Calculated properties

According to PW6B95-D3(BJ)//ωB97X-D3(BJ), the product complex of the gas-phase ligand exchange Rh(Me-amd)(CO)2 + GeH4 → RhH(CO)2 + GeH3N(C(CH3)(NCH3))(CH3) (singlet; Me-amd: N,N'-dimethylacetamidinate) (remark: not checked against measurements) has an enthalpy change from the free reactants at 298 K of -1.0 kJ mol⁻¹.
At the PBE0-D3(BJ)//ωB97X-D3(BJ) level, the reactant complex (RC) for the ligand-exchange reaction ScH2Cl + AlH3 → ScH3 + AlH2Cl in the gas phase (2S+1 = 1) (remark: not checked against measurements) shows an enthalpy change from the free reactants at 298 K of -192.7 kJ mol⁻¹.
According to PW6B95-D3(BJ)//ωB97X-D3(BJ), the reactant complex of the gas-phase oxidative addition Pt(CH3)2(CO) + SiH2Cl2 → PtH(SiHCl2)(CH3)2(CO) (singlet) (remark: not checked against measurements) has an enthalpy change from the free reactants at 298 K of -46.7 kJ mol⁻¹.
According to r²SCAN-D4//ωB97X-D3(BJ), an intermediate of the gas-phase ligand exchange TiHBr3 + BH3 → TiH2Br2 + BH2Br (singlet, with both the old and the new bonds) (remark: not checked against measurements) has an enthalpy change from the free reactants at 298 K of -96.8 kJ mol⁻¹.
At the PBE0-D3(BJ)//ωB97X-D3(BJ) level, the reactant complex of the gas-phase abstraction Al(CH3)2Cl + O → Al(CH2)(CH3)Cl + OH (triplet) (remark: not checked against measurements) shows an enthalpy change from the free reactants at 298 K of -151.0 kJ mol⁻¹.
According to r²SCAN-D4//ωB97X-D3(BJ), the reactant complex of the gas-phase ligand exchange Ir(EtCp)(CO)2 + Al(CH3)3 → Ir(CH3)(CO)2 + Al(EtCp)(CH3)2 (singlet) (remark: not checked against measurements) has an enthalpy change from the free reactants at 298 K of -63.7 kJ mol⁻¹.
At the PW6B95-D3(BJ)//ωB97X-D3(BJ) level, an intermediate in the gas-phase ligand-exchange reaction TiF4 + SnCl4 → TiClF3 + SnCl3F (singlet, with both the reactant and the product bonds) (remark: not checked against measurements) shows an enthalpy change from the free reactants at 298 K of 27.5 kJ mol⁻¹.
At the PBE0-D3(BJ)//ωB97X-D3(BJ) level, the reactant complex of the gas-phase insertion Co(tmeda)Cl2 + SiF2 → Co(SiClF2)(tmeda)Cl (quartet; tmeda: tetramethylethylenediamine) (remark: not checked against measurements) shows an enthalpy change from the free reactants at 298 K of -63.9 kJ mol⁻¹.
According to r²SCAN-D4//ωB97X-D3(BJ), the reactant complex of the gas-phase ligand exchange Ru(EtCp)(dmpd) + AlCl3 → Ru(EtCp)Cl + Al(dmpd)Cl2 (singlet; dmpd: 2,4-dimethylpentadienyl) (remark: not checked against measurements) has an enthalpy change from the free reactants at 298 K of -121.4 kJ mol⁻¹.
At the PBE0-D3(BJ)//ωB97X-D3(BJ) level, an intermediate local minimum on the gas-phase silylation path from RhCl(PF3)2 + SiHCl3 to Rh(SiCl3)(PF3)2 + HCl (singlet state, reacting bonds present: old Rh–Cl and new Rh–Si only) (remark: not checked against measurements) shows an enthalpy change from the free reactants at 298 K of -100.4 kJ mol⁻¹.
According to PBE0-D3(BJ)//ωB97X-D3(BJ), the product complex of the gas-phase protolysis Rh(EtCp)(CO)2 + HCl → RhCl(CO)2 + EtCpH (singlet; EtCpH: 1-ethylcyclopentadiene) (remark: not checked against measurements) has an enthalpy change from the free reactants at 298 K of -24.8 kJ mol⁻¹.
According to PW6B95-D3(BJ)//ωB97X-D3(BJ), the reactant complex of the gas-phase ligand exchange MoH(O)2Br + BH3 → MoH2(O)2 + BH2Br (singlet) (remark: not checked against measurements) has an enthalpy change from the free reactants at 298 K of -150.9 kJ mol⁻¹.